DFT results

compound & symmetry & case & functional & result \\
\hline
copper dialuminide & I4/mcm & substitutional-interstitial Ru-C pair (Ru on the Cu site), θ structure, 96-site cell, d = 3.92 Å, 1 host atom neighbouring both, C with 4 Al neighbours & DFT-r2SCAN & relaxation volume difference ΔΩ_rel (pair minus sum of isolated defects) 0.0 Å3; maximum host-atom displacement 0.20 Å; Ru Bader charge -3.96 e; shortest Ru-Al interatomic distance 2.48 Å; Ru off-site displacement 0.03 Å; C Bader charge -2.62 e \\
Cu & Fm-3m & Ag-S pair (Ag on Cu's site and S on Cu's site), 108-site supercell, 4.38 Å apart, on lattice sites 4.37 Å apart, sharing 2 host neighbours & DFT-r2SCAN & relaxation volume difference ΔΩ_rel (pair minus sum of isolated defects) -0.3 Å3; maximum host-atom displacement 0.07 Å; Ag Bader charge -0.17 e; shortest Ag-Cu interatomic distance 2.58 Å; Ag off-site displacement 0.00 Å; S Bader charge -0.75 e \\